formula  system  theory  remark  core-level Al 2p3/2 binding-energy shift (relative to the substrate's own line) [eV]  initial-state part of the Al 2p3/2 shift (relative to the substrate's own line) [eV]  final-state (screening) part of the Al 2p3/2 shift (relative to the substrate's own line) [eV]
bare NiAl(110)  surface Al atom (bonded to 6 Ni and 4 Al, and to Ga of the adsorbate; level with the adsorbate-free surface's top heavy atom) beside reacted GaEt3 (split into C4H10Ga (on Al and Ni) and C2H5 (on Al and Ni)), coverage 1.08 per nm²  r²SCAN ΔSCF on r²SCAN+rVV10 geometries  its lab check passed, but had no case like this; other products may be lower  0.06  0.28  -0.22
Al2O3 (amorphous, 7.2 surface OH per nm²)  surface Al atom (bonded to 5 O, and to O of the adsorbate; 2.0 Å below the adsorbate-free surface's top heavy atom) beside intact adsorbed HCHO, coverage 0.90 per nm²  r²SCAN ΔSCF on r²SCAN+rVV10 geometries  one small patch, and a learned potential made the glass; the surface is metastable, as it has a lower form; at best metastable, as a reacted form is lower  0.74  0.57  0.17
RuAl(110) (clean surface)  surface Al atom (bonded to 6 Ru and 3 Al, and to Cl of the adsorbate; level with the adsorbate-free surface's top heavy atom) beside reacted HCl (split into Cl (on Al and Ru) and H (on Ru)), coverage 1.00 per nm²  r²SCAN ΔSCF on r²SCAN+rVV10 geometries  its lab check passed, but had no case like this; other products may be lower  0.67  0.81  -0.14
bare AlN(10-10)  surface Al atom (bonded to 3 N, and to N of the adsorbate; level with the adsorbate-free surface's top heavy atom) beside intact adsorbed pyridine, coverage 1.08 per nm²  r²SCAN ΔSCF on r²SCAN+rVV10 geometries  its lab check passed, but had no case like this  0.42  0.30  0.12